Simulation summary

| formula | space group | functional | result |
|---|---|---|---|
| (H3O)2GeF6·2H2O | P21/c | r2SCAN+rVV10 | electron effective mass 0.60 electron masses |
| Mg2Pd2Al3 | C2/m, monoclinic | r2SCAN | elastic constant (C44) 79.5 GPa; elastic constant (C55) 50.6 GPa; elastic constant (C66) 42.9 GPa; elastic constant (C15) -3.9 GPa; elastic constant (C25) -0.7 GPa; elastic constant (C35) 37.0 GPa |
| Ba4Ti11O26 | P1, triclinic | r2SCAN | hole mass (at 16° from the normal to the bc plane) 6.5 m_e; hole mass (at 3° from c) 8.9 m_e; hole mass (normal to the ac plane) 41 m_e |
| Cs2Ag2ThSe4 | C2/m, monoclinic | r2SCAN+rVV10 | nearest neighbours (Ag–Se) 2.68 Å; nearest neighbours (Th–Se) 2.92 Å; nearest neighbours (Cs–Se) 3.58 Å |